compound & symmetry & system & theory & remark & result \\
\hline
bare RuAl(110) & - & F atom (bonded to Al and Ru of the surface) of adsorbed atomic F, coverage 1.00 per nm² & PBEsol ΔSCF on r2SCAN+rVV10 geometries & its lab check passed, but had no case like this & core-level F 1s binding energy (from the Fermi level, calibrated to one measured line) 684.30 eV \\
quartz (silica) & P3$_2$21, No. 154 & nearest-neighbor $\mathrm{N_{O}}$–$\mathrm{Ga_{Si}}$ pair, charge -1, spin 1/2, about C1 symmetry, nucleus: O with 2 Si at 1.60 to 1.62 Å, 2.68 Å from the atom with the most spin & r2SCAN on HSE06 geometries & in a test radical the isotropic part was over 25% off the all-electron value & isotropic ¹⁷O hyperfine coupling a -4.86 MHz; axial ¹⁷O hyperfine coupling b (A∥ = a + 2b) -1.55 MHz \\
amorphous InGaZnO4 of low density (4.75 g/cm³) & - & H atom (neighbours Ga at 1.54 Å (which has 3 O); nearest O at 2.62 and 2.85 Å) at an O vacancy holding one H (charge -1; as H on metal; the missing O was bonded to 1 In, 1 Ga and 1 Zn; nearest metals In at 1.7 Å, Zn at 1.8 Å, Ga at 2.3 Å, In at 3.7 Å and In at 4.2 Å) & LAK on r2SCAN geometries & such values missed their lab check, which had only other elements; a learned potential made the glass; metals trap two of the electrons, and in HSE06 such forms are almost never as stable as charge +1 & quadrupole coupling C_Q of ²H 0.082 MHz; field-gradient asymmetry η 0.07 \\
β-Si3N4(0001) with 6.0 NH2 and 6.0 NH per nm² & - & etch step (*N)2(*NH)Si(NH2) + HF(g) + HF(g) → (*N)2(*NH)SiF + HF(g) + NH3(g) (HF replacing NH2, with a second HF as the proton's relay), 1.50 nm² cell & r2SCAN+rVV10 & - & length of the new Si-F bond in the product 1.61 Å \\